DFT results

At the r2SCAN+D3(BJ)-ATM level, substitutional S on the O site (6-fold site) in Ac2O3 [P-3m1, #164] (on 1 of 27 sublattice sites) shows a substitution energy E_sub of 2.0 eV.
According to PBEsol, the (100) surface of BaPd2P4 [I4/mmm] (10.2 Å film) has a surface energy γ of 0.7 J/m².
According to r2SCAN, substitutional Y on the Hf site in NiHfP [Pnma, #62] (on 1 of 8 sublattice sites) has a mean density of states in a window of roughly ±0.4 eV centred on EF of 0.458 states/eV per atom.
At the HSE06 level, a neutral Sn-on-Ga antisite in Nb5GaSn2 [C2/c] (32-atom cell) shows a mean density of states in a window of roughly ±0.4 eV centred on EF of 0.466 states/eV per atom.
According to r2SCAN+rVV10, the Ni3Fe2Mn (100) surface [C2/m, #12] (film thickness 7.4 Å) has a net magnetic moment μ of 2.1 μB/atom.
At the HSE06 level, WNb3CN3 [P3m1, #156] shows a mean density of states in a window of roughly ±0.2 eV centred on EF of 0.075 states/eV per atom.
At the HSE06 level, substitutional Al on the Zn site in ZnAuTi4C2 [P-6m2, #187] (on 1 of 4 sublattice sites) shows a substitution energy E_sub of -0.7 eV.
According to HSE06, Fe2RuCaBa2O9 [P-3m1, #164] has a mean density of states in a window of roughly ±0.4 eV centred on EF of 0.077 states/eV per atom, a spin polarization P close to the Fermi level of 98.46 % and a largest local spin magnetic moment μ_spin of 3.904 μ_B.
According to r2SCAN, Mn substituting for Si in akimotoite (MgSiO3) [R-3] (1 in 8) has a cell spin magnetic moment of 3 μ_B and a largest local spin magnetic moment μ_spin of 2.615 μ_B.
According to PBEsol, a neutral La antisite on the Ca site in ZnLa2Ca [P4/mmm, #123] (32 atoms/cell) has a mean density of states in a window of roughly ±0.4 eV centred on EF of 1.244 states/eV per atom.
At the PBEsol level, SnZn2Se2S2 [P2, #3] shows a cell volume per atom of 23 Å³/atom.
According to r2SCAN, SnZnPb2Se2Te2 [P-1, #2] has a cell volume per atom of 29 Å³/atom.
According to r2SCAN+SOC, substitutional I on the Te site (site 1 of 3) in Zr5Te6 [P-3m1, #164] (on 1 of 18 sublattice sites) has a mean density of states in a window of roughly ±0.4 eV centred on EF of 0.576 states/eV per atom.
According to r2SCAN, Ni3Fe4 [R3m, #160] has a cell volume per atom of 11 Å³/atom.
At the HSE06 level, VRb2Cl4Br2 [I4/mmm, #139] shows a net magnetic moment μ of 0.1 μB/atom.
According to HSE06+D3(BJ), substitutional Sb on the Se site (site 1 of 3) in ordered NbMoS2.5Se1.5 [P1, #1] (on 1 of 6 sublattice sites) (remark: doubtful: the cells may differ in a second way, such as a distortion that only some of them made, so their differences needn't come from the stated change) has a mean density of states in a window of roughly ±0.4 eV centred on EF of 0.330 states/eV per atom.